According to r2SCAN+rVV10, an isolated Bi adatom at the A-type step (square microfacet) of Ir(111) has a first-neighbour Ir distance at the step foot of 2.82 Å, a Bader atomic charge at the step foot of 0.62 e and a Hirshfeld spin moment, absolute value, at the step's foot of 0.00 μB.